DFT results

Within r2SCAN meta-GGA, Li3In2Se4F (space group Cm, monoclinic) is found to have a ΔEf of -1.45 eV atom⁻¹.
CsBePO3F2 (space group P2_13, cubic) was studied in r2SCAN meta-GGA, where its atomic volume equals 15.6 Å^3/atom.
LiHf4B6 (space group P-6m2, hexagonal) was studied in r2SCAN meta-GGA, where its bulk modulus B equals 129 GPa.
Within r2SCAN meta-GGA, the (11-23) face of Mn2Fe2Co (space group R-3m, rhombohedral) is found to have a workfunction of 3.88 eV.
Within r2SCAN meta-GGA, Hf6Zr2C (space group Fm-3m, cubic) is found to have a net magnetization of 0.00 μB/atom.
HfTiCr2Mn2 (space group Imm2, orthorhombic) (u: 5.6, j: 0.76, double counting: fixed, bands: pbesol, kelvin: 600) was studied in PBEsol+DMFT at 600 K with U = 5.6 eV, J = 0.76 eV and a fixed double counting, paramagnetic, where its calculated paramagnetic-phase band gap from dynamical mean-field theory equals 0.0 eV, its mass renormalisation factor within DMFT equals 1.75, its DMFT electronic specific heat coefficient per formula unit equals 29.3 mJ/(mol K²), its largest PM-state long-lived site magnetic moment along one axis calculated with DMFT equals 0.74 μ_B and its highest DMFT-calculated instantaneous local moment along the quantization axis equals 2.34 μ_B.
Within r2SCAN+rVV10, the (100) surface of ScCoPdIn (space group P4/nmm) is found to have a specific surface energy of 1.76 J m-2.
The (30-31) face of Mn3Al (space group P6_3/mmc, hexagonal) was studied in r2SCAN meta-GGA, where its specific surface energy equals 1.67 J m-2.